With r2SCAN+rVV10, we obtain for the reaction CoCp2 → C10H9Co* + H* (by C-H scission; CoCp2 = bis(cyclopentadienyl)cobalt) at a full inhibitor layer of acetic acid (bound by AcOH → C2H3O2* + ½ H2; 6.8 per nm²), less one molecule per cell, on clean Co(0001) (1.47 nm² supercell) (remark: not checked against measurements; the inhibitors move aside, over an unknown barrier) a TS energy relative to separated reactants of 0.72 eV, an inhibitor-induced shift in transition-state energy (inhibited minus uninhibited surface, each at its best site) of 1.72 eV and an energy of the adsorbed products relative to the separated reactants of 0.29 eV.
Calculations on the reaction MoCl5 → MoCl4* + Cl* at a full inhibitor layer of isopropanol (bound by iPrOH → C3H7O* + ½ H2; 5.0 per nm²) on bare TiN(100) (1.78 nm² cell) with r2SCAN+rVV10 (remark: not checked against measurements; from a constrained structure, not a true saddle) yield a TS energy relative to separated reactants of -1.97 eV and an inhibitor-induced shift in transition-state energy (inhibited minus uninhibited surface, each at its best site) of 3.66 eV.